DFT results

compound & space group & case & theory & remark & result \\
\hline
CuLa$_{2}$Pd$_{2}$ & C2/m, monoclinic & point defect Zn$_{Cu}$, 1/6 substitution & PBEsol & - & ΔE$_{sub}$ -0.54 eV \\
Co$_{2}$Si$_{2}$Zr & I4/mmm, tetragonal & point defect Hf$_{Co}$, 1/10 substitution & TM & doubtful: it includes the strain energy of another functional's geometry & ΔE$_{sub}$ 2.28 eV \\
Al$_{4}$Mg$_{5}$Zn$_{4}$(101) surface & I4/m, tetragonal & thickness t = 7.6 Å & HSE06 & doubtful & N(E) within ~0.2 eV of E$_{F}$ 0.340 states/eV per atom \\
Al$_{2}$CoFe(110) surface & Fm-3m, cubic & thickness t = 4.0 Å & PBEsol & - & magnetization M 0.66 Bohr magnetons per atom \\
AlAsGa$_{3}$N$_{2}$P & Pm, monoclinic & - & PET-OMAD-S (machine-learned potential) & - & formation energy -0.42 eV per atom \\
Hf$_{2}$O$_{11}$Pb$_{4}$SeTi$_{2}$ & P1, triclinic & widely separated impurity pair & r2SCAN & doubtful: the reference from which the result counts may be unsound & pairwise interaction energy ΔE$_{int}$ (positive = repulsive) 0.391 eV \\
Cd$_{3}$Te$_{4}$Zn(110) surface & Pmc2$_{1}$, orthorhombic & thickness t = 8.6 Å & SOGGA & doubtful: it includes the strain energy of another functional's geometry & surface energy σ 0.36 J/m² \\
Ti2Ta & P6/mmm & - & r2SCAN & - & unit-cell edge length a 4.655 Å; c-axis lattice parameter 2.781 Å; ρ 8.803 g/cm³; average nearest-neighbor distance 2.719 Å; shortest interatomic distance 2.688 Å \\